Calculated properties

| compound | space group | case | method | remark | result |
|---|---|---|---|---|---|
| V5Cr4 | I4/mmm | - | DFT-PBEsol | - | density of electronic states g(E) within roughly 0.2 eV on either side of the Fermi level 0.953 states/eV per atom |
| La4MnPdN4 | Cmmm | - | DFT (LDA) | - | density of electronic states g(E) within roughly 0.2 eV on either side of the Fermi level 0.399 states/eV per atom; spin polarization near E_F -56.07 %; largest local spin magnetic moment μ_spin 3.143 μ_B |
| Al3AsP2 | Immm, #71 | - | rSCAN | - | density of electronic states g(E) within roughly 0.2 eV on either side of the Fermi level 0.289 states/eV per atom |
| ScAlSi2 | P-3m1 | on the lattice of LaAlSi2 | DFT-PBEsol | doubtful | density of electronic states g(E) within roughly 0.2 eV on either side of the Fermi level 0.386 states/eV per atom |
| Ru2Y3Zn4 | C2/m, #12 | (001) in-plane biaxial strain of +3% | HSEsol | - | density of electronic states g(E) within roughly 0.2 eV on either side of the Fermi level 0.448 states/eV per atom; energy relative to the unstrained structure 11.97 meV/atom; direction-averaged in-plane stress σ_ip (positive for tension) 3.360 GPa |
| Rh8Ge | I4/mmm | -3% biaxial strain in the (110) plane | DFT-r2SCAN | - | density of electronic states g(E) within roughly 0.2 eV on either side of the Fermi level 1.327 states/eV per atom; direction-averaged in-plane stress σ_ip (positive for tension) -10.16 GPa |
| CdK2 | P6/mmm, #191 | - | DFT-HSE06 | - | density of electronic states g(E) within roughly 0.2 eV on either side of the Fermi level 0.707 states/eV per atom; mean Fermi speed 6.001 10⁵ m/s; G_H 1.33 GPa; VRH-averaged elastic modulus E 3.74 GPa; elastic stiffness constant C11 9.10 GPa; elastic stiffness constant C12 8.17 GPa |
| AgCuF2 | Pmma, #51 | - | PBEsol+D3 | doubtful: it relaxed to a cell whose proportions differ from the given one's by over 8% | density of electronic states g(E) within roughly 0.2 eV on either side of the Fermi level 0.540 states/eV per atom |
| zirconium digermanide | P6222, #180 | - | DFT-r2SCAN | - | density of electronic states g(E) within roughly 0.2 eV on either side of the Fermi level 0.388 states/eV per atom |
| Pd5SiTa | P4/mmm, #123 | - | r²SCAN+D3(BJ)-ATM | - | density of electronic states g(E) within roughly 0.2 eV on either side of the Fermi level 0.681 states/eV per atom |
| CoNiSi4Ta2 | Pm, #6 | - | optPBE-vdW | - | density of electronic states g(E) within roughly 0.2 eV on either side of the Fermi level 0.410 states/eV per atom |
| Co2Ir | Fd-3m, #227 | - | DFT-r2SCAN | - | density of electronic states g(E) within roughly 0.2 eV on either side of the Fermi level 0.731 states/eV per atom; spin polarization near E_F -66.84 %; G_H 104.8 GPa; VRH-averaged elastic modulus E 277.9 GPa; elastic stiffness constant C11 382.6 GPa; elastic stiffness constant C12 206.4 GPa |